Computed values

## Pt₁₀As₃Te₁₇ (Cm, no. 8), no spin
r²SCAN results
volume: 25 Å³ per atom

## SnTiRh₂ (112) surface (I4/mmm, no. 139)
learned potential, on a structure that it relaxed and DFT didn't results
adsorption energy of CO by a learned potential, on a structure that it relaxed and DFT didn't: -1.27 eV